According to PBEsol, trigonal Ga2AlP2As (P-3m1) has an elastic constant C33 of 138.1 GPa, an elastic constant C44 of 43.76 GPa, a Voigt-Reuss-Hill Poisson ratio ν_VRH of 0.324, a longitudinal acoustic velocity (polycrystalline average) of 5.429 km s⁻¹, a transverse elastic wave velocity in the polycrystal of 2.770 km s⁻¹ and a θD from the mean sound velocity of 359.0 K.
According to HSE06, tetragonal BaIrRhP2 (I-4m2) has an elastic constant C33 of 134.3 GPa, an elastic constant C44 of 37.99 GPa, a Voigt-Reuss-Hill Poisson ratio ν_VRH of 0.259, a longitudinal acoustic velocity (polycrystalline average) of 4.742 km s⁻¹, a transverse elastic wave velocity in the polycrystal of 2.706 km s⁻¹ and a θD from the mean sound velocity of 332.2 K.
According to PBEsol, trigonal lithium hexafluoroplumbate(IV) (Li2PbF6) (P-31m) has an elastic constant C33 of 98.44 GPa, an elastic constant C44 of 43.21 GPa, a Voigt-Reuss-Hill Poisson ratio ν_VRH of 0.259, a longitudinal acoustic velocity (polycrystalline average) of 4.290 km s⁻¹, a transverse elastic wave velocity in the polycrystal of 2.447 km s⁻¹ and a θD from the mean sound velocity of 359.4 K.
At the PBEsol level, hexagonal Zr6Ga2P (P-62m) shows an elastic constant C33 of 196.2 GPa, an elastic constant C44 of 68.83 GPa, a Voigt-Reuss-Hill Poisson ratio ν_VRH of 0.281, a longitudinal acoustic velocity (polycrystalline average) of 5.596 km s⁻¹, a transverse elastic wave velocity in the polycrystal of 3.088 km s⁻¹ and a θD from the mean sound velocity of 381.2 K.
According to optB88-vdW, rhombohedral Ca2AuP (R3m) has an elastic constant C33 of 63.42 GPa, an elastic constant C44 of 17.38 GPa, a Voigt-Reuss-Hill Poisson ratio ν_VRH of 0.308, a longitudinal acoustic velocity (polycrystalline average) of 3.694 km s⁻¹, a transverse elastic wave velocity in the polycrystal of 1.946 km s⁻¹ and a θD from the mean sound velocity of 217.1 K.
At the PBEsol level, BaLa2YRu (P4/mmm) shows an elastic constant C33 of 70.19 GPa, an elastic constant C44 of 15.29 GPa, a direction-averaged Drude plasma frequency of 2.906 eV, a free-carrier plasma energy in the ab plane of 2.890 eV, a Drude plasma energy ħω_p along the c axis of 2.939 eV and a ρ0λ averaged over transport directions of 20.84 10⁻¹⁶ Ω m².
At the PBEsol level, hexagonal Sc3IrGa5 (P-62m) shows an elastic constant C33 of 193.1 GPa, an elastic constant C44 of 86.57 GPa, a Voigt-Reuss-Hill Poisson ratio ν_VRH of 0.242, a longitudinal acoustic velocity (polycrystalline average) of 5.275 km s⁻¹, a transverse elastic wave velocity in the polycrystal of 3.076 km s⁻¹ and a θD from the mean sound velocity of 394.8 K.
According to PBEsol, trigonal CsNaCdS2 (P3m1) has an elastic constant C33 of 56.51 GPa, an elastic constant C44 of 19.28 GPa, a Voigt-Reuss-Hill Poisson ratio ν_VRH of 0.281, a longitudinal acoustic velocity (polycrystalline average) of 3.632 km s⁻¹, a transverse elastic wave velocity in the polycrystal of 2.006 km s⁻¹ and a θD from the mean sound velocity of 219.8 K.
According to PBEsol, Ti3NbAl2N2 (P3m1) has an elastic constant C33 of 313.5 GPa, an elastic constant C44 of 137.3 GPa, a Voigt-Reuss-Hill Poisson ratio ν_VRH of 0.217, a longitudinal acoustic velocity (polycrystalline average) of 8.144 km s⁻¹, a transverse elastic wave velocity in the polycrystal of 4.898 km s⁻¹ and a θD from the mean sound velocity of 683.6 K.
At the PBEsol level, rhombohedral Ti2V3Cu (R-3m) shows an elastic constant C33 of 311.1 GPa, an elastic constant C44 of 78.29 GPa, a Voigt-Reuss-Hill Poisson ratio ν_VRH of 0.304, a longitudinal acoustic velocity (polycrystalline average) of 6.545 km s⁻¹, a transverse elastic wave velocity in the polycrystal of 3.472 km s⁻¹ and a θD from the mean sound velocity of 479.2 K.
At the PBEsol level, trigonal YSc5N6 (P-3m1) shows an elastic constant C33 of 420.2 GPa, an elastic constant C44 of 155.1 GPa, a Voigt-Reuss-Hill Poisson ratio ν_VRH of 0.196, a longitudinal acoustic velocity (polycrystalline average) of 9.324 km s⁻¹, a transverse elastic wave velocity in the polycrystal of 5.734 km s⁻¹ and a θD from the mean sound velocity of 831.0 K.
At the HSE06 level, hexagonal Ti2PtLiIn2 (P-6m2) shows an elastic constant C33 of 199.9 GPa, an elastic constant C44 of 25.79 GPa, a Voigt-Reuss-Hill Poisson ratio ν_VRH of 0.355, a longitudinal acoustic velocity (polycrystalline average) of 4.435 km s⁻¹, a transverse elastic wave velocity in the polycrystal of 2.100 km s⁻¹ and a θD from the mean sound velocity of 272.1 K.
At the PBEsol level, tetragonal Cd3Pt4Li (I4/mmm) shows an elastic constant C33 of 193.9 GPa, an elastic constant C44 of 72.43 GPa, a Voigt-Reuss-Hill Poisson ratio ν_VRH of 0.337, a longitudinal acoustic velocity (polycrystalline average) of 3.965 km s⁻¹, a transverse elastic wave velocity in the polycrystal of 1.964 km s⁻¹ and a θD from the mean sound velocity of 261.1 K.
At the PBEsol level, tetragonal Sc2AgGa (P4/mmm) shows an elastic constant C33 of 117.1 GPa, an elastic constant C44 of 61.33 GPa, a direction-averaged Drude plasma frequency of 4.207 eV, a free-carrier plasma energy in the ab plane of 4.189 eV, a Drude plasma energy ħω_p along the c axis of 4.244 eV and a ρ0λ averaged over transport directions of 11.47 10⁻¹⁶ Ω m².
According to PBEsol, tetragonal ZrVSn (I4/mmm) has an elastic constant C33 of 218.2 GPa, an elastic constant C44 of 63.81 GPa and a Voigt-Reuss-Hill Poisson ratio ν_VRH of 0.335.
According to HSE06, trigonal CaSiSeO6 (P312) has an elastic constant C33 of 174.2 GPa, an elastic constant C44 of 54.33 GPa, a Voigt-Reuss-Hill Poisson ratio ν_VRH of 0.260, a longitudinal acoustic velocity (polycrystalline average) of 7.776 km s⁻¹, a transverse elastic wave velocity in the polycrystal of 4.426 km s⁻¹ and a θD from the mean sound velocity of 659.6 K.
According to PBEsol, tetragonal Ag2ZnPbTe4 (I-42m) has an elastic constant C33 of 52.96 GPa, an elastic constant C44 of 17.48 GPa, a Voigt-Reuss-Hill Poisson ratio ν_VRH of 0.381, a longitudinal acoustic velocity (polycrystalline average) of 3.051 km s⁻¹, a transverse elastic wave velocity in the polycrystal of 1.339 km s⁻¹ and a θD from the mean sound velocity of 141.8 K.
At the PBEsol level, AgV4GaC2 (P-6m2) shows an elastic constant C33 of 315.1 GPa, an elastic constant C44 of 81.37 GPa, a Voigt-Reuss-Hill Poisson ratio ν_VRH of 0.262, a longitudinal acoustic velocity (polycrystalline average) of 6.747 km s⁻¹, a transverse elastic wave velocity in the polycrystal of 3.831 km s⁻¹ and a θD from the mean sound velocity of 555.6 K.
According to LDA, tetragonal ordered KNaSe0.5Te0.5 (P4mm) has an elastic constant C33 of 38.77 GPa, an elastic constant C44 of 11.28 GPa, a Voigt-Reuss-Hill Poisson ratio ν_VRH of 0.276, a longitudinal acoustic velocity (polycrystalline average) of 3.592 km s⁻¹, a transverse elastic wave velocity in the polycrystal of 1.998 km s⁻¹ and a θD from the mean sound velocity of 214.6 K.
At the PBEsol level, hexagonal CoAl3 (P63/mmc) shows an elastic constant C33 of 300.1 GPa, an elastic constant C44 of 66.32 GPa, a Voigt-Reuss-Hill Poisson ratio ν_VRH of 0.282, a longitudinal acoustic velocity (polycrystalline average) of 7.359 km s⁻¹, a transverse elastic wave velocity in the polycrystal of 4.054 km s⁻¹ and a θD from the mean sound velocity of 561.5 K.
At the PBEsol level, tetragonal Ti2Ru3AgAl2 (P4/mmm) shows an elastic constant C33 of 258.8 GPa, an elastic constant C44 of 95.01 GPa, a Voigt-Reuss-Hill Poisson ratio ν_VRH of 0.286, a longitudinal acoustic velocity (polycrystalline average) of 6.226 km s⁻¹, a transverse elastic wave velocity in the polycrystal of 3.407 km s⁻¹ and a θD from the mean sound velocity of 466.5 K.
According to PBEsol+U, tetragonal LiZnSbO4 (I-4) has an elastic constant C33 of 100.8 GPa, an elastic constant C44 of 35.67 GPa and a Voigt-Reuss-Hill Poisson ratio ν_VRH of 0.350.
At the PBEsol level, HfZrCS (P-6m2) shows an elastic constant C33 of 344.4 GPa, an elastic constant C44 of 159.1 GPa, a Voigt-Reuss-Hill Poisson ratio ν_VRH of 0.215, a longitudinal acoustic velocity (polycrystalline average) of 6.380 km s⁻¹, a transverse elastic wave velocity in the polycrystal of 3.843 km s⁻¹ and a θD from the mean sound velocity of 515.9 K.
According to r²SCAN+D3(BJ), hexagonal HgP2 (P63/mmc) has an elastic constant C33 of 32.47 GPa, an elastic constant C44 of 5.02 GPa and a Voigt-Reuss-Hill Poisson ratio ν_VRH of 0.261.